LDA run on wz-GaN with a cation-site Sc concentration of 50%, (0001) film at 0% biaxial strain, one quasi-random Ga24Sc24N48 cell (remark: the same calculation in r2SCAN+rVV10 missed its lab check) finished: ε∞ perpendicular to c = 6.38, electronic dielectric constant along [0001] = 6.68